Computed values

* (10-11)-oriented Ce2N2Se surface in P-3m1, 6.1 Å thick film: r²SCAN electron affinity χ 1.79 eV